Computed values

According to r²SCAN, the (115) surface of SrNi2P4 (space group Fddd) (no spin) has a workfunction of 4.4 eV.
According to r2SCAN, for the best-conducting or the mean polarisation, L21 Co2FeSi has an Epl of the lowest plasmon mode (best-conducting or average polarization) of 1.31 eV.
At the r2SCAN+rVV10 level, the (013) surface of V5GaC2 (space group #71) shows a specific surface energy of 2.9 J m⁻².
At the r2SCAN+rVV10 level, Cs2Te3 (space group #36) shows a lowest optical phonon frequency at Γ of 27 cm⁻¹, a highest zone-centre phonon wavenumber with the longitudinal-optical (LO) correction of 167 cm⁻¹ and an average frequency of the IR-active modes of 67 cm⁻¹.
At the r2SCANh, of the electrons alone, at long wavelengths level, BaBi2O6 (space group #162) shows a refractive index anisotropy (Δn) of 0.265 and a refr. index of 1.937.
According to r²SCAN, Pr2ThS5 (space group Pnma) has a G of 40 GPa and a Young modulus of 102 GPa.
At the HSE06 level, SrZnOS (space group #63) shows a V/N of 18 Å^3/atom.
According to r2SCAN+rVV10, with independent particles, Sb4As3 (space group #166) has an extinction coefficient k of the film at 193 nm of 2.23 and a n (film, λ = 193 nm) of 0.75.